Computed values

| crystal | symmetry | method | volume [Å^3/atom] |
|---|---|---|---|
| VBC | P-6m2 | DFT (LDA) | 7.3 |
| LiNb2O5 | P2/m | SevenNet-l3i5 (machine-learned potential) | 12.7 |
| RuCuAl | F-43m | DFT (r2SCAN) | 14.9 |
| MoRuNi | C2/m | MACE-MPA-0 (machine-learned potential) | 13.5 |